compound & symmetry & system & functional & remark & result \\
\hline
ZnO & - & La substituting for Zn & r2SCAN & - & shortest La–O separation, defect charge +1 2.25 Å; La off-site displacement, q = +1 0.02 Å \\
hafnon (HfSiO$_{4}$) & - & La substituting for Si & HSE06 & - & shortest La–O separation, defect charge +3 2.05 Å; La off-site displacement, q = +3 1.21 Å; shortest La–O separation, defect charge +2 2.14 Å; La off-site displacement, q = +2 0.71 Å; shortest La–O separation, defect charge +1 2.12 Å; La off-site displacement, q = +1 0.72 Å \\
α-Al$_{2}$O$_{3}$ & - & La substituting for Al & DD-RSH-CAM & - & shortest La–O separation, defect charge 0 2.12 Å; La off-site displacement, q = 0 0.54 Å \\
HfO2 & P42/nmc & La on Hf's site & HSE06 & this charge state isn't settled & shortest La–O separation, defect charge +1 2.31 Å; La off-site displacement, q = +1 0.05 Å; shortest La–O separation, defect charge -1 2.33 Å; La off-site displacement, q = -1 0.02 Å; shortest La–O separation, defect charge -2 2.35 Å; La off-site displacement, q = -2 0.07 Å \\
sinoite (Si$_{2}$ON$_{2}$) & - & La substituting for Si & HSE06 & this charge state isn't settled & shortest La–O separation, defect charge +3 2.17 Å; La off-site displacement, q = +3 2.47 Å; shortest La–O separation, defect charge +1 2.13 Å; La off-site displacement, q = +1 1.95 Å; shortest La–O separation, defect charge 0 2.12 Å; La off-site displacement, q = 0 1.87 Å \\